Simulation summary

| Crystal | Space group | System | Method | Remark | Result | experiment |
|---|---|---|---|---|---|---|
| WMo3CrC5 | Amm2, no. 38 | - | r²SCAN | - | density of states within about 0.2 eV of the Fermi level 0.216 states/eV per atom | - |
| Nb3MoRu2 | P4/mmm, no. 123 | - | PBEsol | - | lowest optical phonon at the zone centre (negative if imaginary) 90.22 cm⁻¹ | - |
| AlGaSnBi2 | P4/nmm, no. 129 | - | PBEsol+D3(BJ) | - | density of states within about 0.4 eV of the Fermi level 0.525 states/eV per atom | - |
| Ba2Al2O5 | P4/mmm, no. 123 | - | SevenNet-0 (machine-learned potential) | - | elastic constant C44 74.35 GPa; Poisson's ratio (Hill average) 0.278 | - |
| Ta2P3 | C2/m | - | PBEsol | - | density of states within about 0.2 eV of the Fermi level 0.457 states/eV per atom | - |
| La2Hf2O5Se2 | I4/mmm, no. 139 | (001) in-plane biaxial strain of +1.5% | SevenNet-0 (machine-learned potential) | - | energy relative to the unstrained cell 3.908 meV/atom; mean in-plane stress, positive in tension 2.230 GPa | - |
| In6WO12 | R-3, no. 148 | - | r²SCAN | - | lattice constant a 9.536 Å; lattice constant c 8.972 Å; density 7.506 g/cm³; mean distance to the nearest neighbour 2.024 Å; shortest distance from W to its first shell of neighbours 1.933 Å; longest distance from W to its first shell of neighbours 1.933 Å | a = 9.48, c = 8.941 Å (rhombohedral, powder, X-ray diffraction) |
| AlB2-type HfB2 | P6/mmm | +2% uniaxial strain along [0001] | TPSS | - | density of states within about 0.2 eV of the Fermi level 0.101 states/eV per atom; energy relative to the unstrained cell 5.010 meV/atom; uniaxial stress, positive in tension 8.200 GPa | - |
| PdO2F2 | P-1 | - | DD-RSH-CAM | - | calculated band gap 3.29 eV | - |
| LaGdNi4Ga2 | P-6m2, no. 187 | - | PBEsol | - | density 8.232 g/cm³; mean distance to the nearest neighbour 2.513 Å; lattice constant a 4.131 Å; lattice constant c 9.151 Å; mean distance from the Gd site to its 14 nearest neighbours 3.037 Å | - |
| Au2HgSiSSe3 | Cm, no. 8 | - | r²SCAN | - | formation energy -0.22 eV per atom | - |
| Ti2CrPt9 | P4/mmm, no. 123 | (110) in-plane biaxial strain of -2% | PBEsol+DMFT | - | largest lasting moment of a d shell in the paramagnet 3.791 μB; largest instantaneous moment of a d shell 3.968 μB | - |
| Sr2CaBN3 | P4/mmm, no. 123 | - | optB88-vdW | - | calculated band gap 0.93 eV | - |
| VAu2 | Immm, no. 71 | - | PBEsol | not the ground state | net magnetic moment 0.55 μB per atom | - |
| ScNi3B2 | P6/mmm, no. 191 | - | PBEsol | - | volume 10.2 Å³ per atom | - |
| MgSn2Se3 | C2/m | C2/m order | vdW-DF-cx | - | mean electron effective mass 0.22 electron masses | - |
| MoCo4Al5 | P4/mmm, no. 123 | biaxially strained by +2.4% in the (001) plane, cell otherwise fixed | optPBE-vdW | - | density of states within about 0.2 eV of the Fermi level 0.745 states/eV per atom; energy relative to the unstrained cell 16.23 meV/atom; mean in-plane stress, positive in tension 8.412 GPa | - |
| AgAlO2 | P63/mmc | +2.4% shear strain between [11-20] and [1-100] | PBEsol | - | mean electron effective mass 0.49 electron masses | - |
| RbKNaSb | P-3m1, no. 164 | - | LDA | - | formation energy -0.47 eV per atom | - |
| BeZnGe2As4 | I-42m, no. 121 | - | optPBE-vdW | - | formation energy -0.16 eV per atom | - |
| HfZr2Ni4Ge4 | Immm, no. 71 | - | HSE06 | - | calculated band gap 0.00 eV | - |
| Cs2PbHgCl6 | Fm-3m, no. 225 | uniaxial strain ∥ [111]: -3.6%, transverse dimensions constant | r²SCAN | - | hole mass (harmonic mean over directions) 0.460 m_e; energy relative to the unstrained cell 6.290 meV/atom; uniaxial stress, positive in tension -1.573 GPa | - |
| Ga4Al3InAs6Bi2 | Cm, no. 8 | - | PBEsol | - | formation energy -0.18 eV per atom | - |
| La2SnBr2 | R-3m, no. 166 | fixed La2SnI2 cell | HSE06+D3 | - | mean distance to the nearest neighbour 3.158 Å; mean distance from the Br site to its 3 nearest neighbours 3.141 Å | - |
| Co3Cu8 | C2/m, no. 12 | - | SevenNet-l3i5 (machine-learned potential) | without LO-TO splitting | highest zone-center phonon frequency 279 cm⁻¹ | - |
| Pd6PtGe4 | P3m1, no. 156 | - | PBEsol | - | density 10.58 g/cm³; mean distance to the nearest neighbour 2.489 Å; lattice constant a 4.047 Å; lattice constant c 12.44 Å; mean distance from the Pd site to its first shell of neighbours 2.836 Å | - |
| PtPd2Zn6 | C2/m, no. 12 | (001) in-plane biaxial strain of -2.25% | r²SCAN | - | volume 13.9 Å³ per atom | - |
| VNi4Si5 | P3m1, no. 156 | fixed VPt4Si5 cell | r²SCAN | - | calculated band gap 0.00 eV | - |
| PbZn4S5 | I4/mmm, no. 139 | - | AM05 | - | density of states within about 0.2 eV of the Fermi level 0.104 states/eV per atom | - |
| MnPb2 | I4/mcm | - | HSE06 | not the ground state | density of states within about 0.4 eV of the Fermi level 0.442 states/eV per atom; spin polarisation near the Fermi level -20.17 %; largest spin moment on one atom 4.244 μB | - |
| AgSn | Pm-3m, no. 221 | - | PBEsol | - | formation energy 0.07 eV per atom | - |
| Fe5CoMn6 | Immm | - | r²SCAN | - | volume 13.4 Å³ per atom | - |